We ran HSE06+D3(BJ) on 1T'-TaTe2 [C2/m] and found that its electronic density of states near the Fermi level (within about 0.4 eV) is 0.305 states/eV per atom.

When neutral antisite Ge on the Si sublattice (Ge_Si) (next to 4 Ge) in Ge₃Si₂ [C2/c, monoclinic] (50-atom cell, Ge-rich) is calculated with r2SCAN, the ΔEf is 0.01 eV.